Cl8Cs2Hg2Pd (No. 12), cell parameters taken from Rb2PdHg2Cl8 by r²SCAN (remark: doubtful) → mh* (harmonic average over directions) 3.377 m_0